formula; symmetry; system; functional; cubic forces at classical thermal displacements percent of harmonic; four phonon percent of heat carrying phonons scattering; tunnelling percent of conductivity
Ta₂Se; P4/nmm, #129; 600 K; r2SCAN+rVV10; 20; 10; 2
Ba₂In₂O₅ (barium indium oxide); C2/m, #12; 300 K; r2SCAN; 19; 8; 11
cubic spinel zinc indate; -; 300 K; r2SCAN; 17; 6; 2
AgAlS₂ (silver thioaluminate); Pna2₁, #33; 300 K; r2SCAN; 21; 22; 17
NiHf₂S₄; Cm, #8; 300 K; r2SCAN; 17; 4; 1
CaScS2F; P4/nmm; at 600 K; r2SCAN; 27; 17; 11
W₆PCl₁₇; C2, #5; 300 K; r2SCAN+U+rVV10; 18; 10; 11
La₂WN₄; Fddd, #70; 300 K; r2SCAN; 14; 3; 5